compound; space group; case; functional; result
Mg2Ir3Zn3; Amm2; (010) surface plane, slab thickness = 5.9 Å; LDA; average DOS within approximately ±0.2 eV of the Fermi level 0.733 states/eV per atom
Zr4CoGa; P4/mcc; (101) surface plane, slab thickness = 6.2 Å; HSE06; average DOS within approximately ±0.2 eV of the Fermi level 0.753 states/eV per atom
CaPt2AlSi; P4/nmm; (100) surface plane, slab thickness = 12.4 Å; HSE12; average DOS within approximately ±0.2 eV of the Fermi level 0.367 states/eV per atom
MgZrAg; P4/nmm; (110) surface plane, slab thickness = 11.6 Å; r2SCAN; average DOS within approximately ±0.2 eV of the Fermi level 0.716 states/eV per atom
Hf3IrAl3Si2; P-62m; (10-10) surface, 5.7 Å film; r2SCAN; average DOS within approximately ±0.2 eV of the Fermi level 0.378 states/eV per atom
Ti6In2N; P-3m1; (10-10) surface plane, slab thickness = 20.4 Å; r2SCAN+D3(BJ)-ATM; average DOS within approximately ±0.2 eV of the Fermi level 1.183 states/eV per atom
Rh4CoGa5; P4/mmm; (110) surface plane, slab thickness = 8.4 Å; r2SCAN; "average DOS within approximately ±0.2 eV of the Fermi level 0.377 states/eV per atom; spin polarization near E_F -5.71 %; max. atomic spin moment m_s 1.174 μ_B"
ScNi; -; (110) thin film, thickness of about 9 Å, with substitution of the outermost Ni by Pd; LDA; average DOS within approximately ±0.2 eV of the Fermi level 0.697 states/eV per atom